Within r2SCAN+rVV10, tetragonal AgCu2AsSe4 (I-42m, No. 121) is found to have a formation energy from the elements of -0.15 eV atom⁻¹.